compound, system, method, length of the Rh–Cl bond that is cleaved in the reaction [Å], MBO of the Rh–Cl bond that breaks in the reaction, d(Rh–Si) for the bond formed by the reaction [Å], MBO(Rh–Si) for the bond formed during the reaction, d(Si–Cl) for the bond formed by the reaction [Å], MBO(Si–Cl) for the bond formed during the reaction
pre-reactive complex in the gas-phase insertion reaction of RhCl3 with SiF2 to give Rh(SiClF2)Cl2, singlet, ωB97X-D3(BJ), 2.20, 0.93, 3.19, 0.05, 2.63, 0.35